Calculated properties

Calculations on K3La3S3Te2Se (Cm) with SCAN0 (remark: doubtful: it includes the strain energy of another functional's geometry) yield a mixing energy relative to KLaSSe and KLaSTe in the R3m structure of 3.970 meV per atom.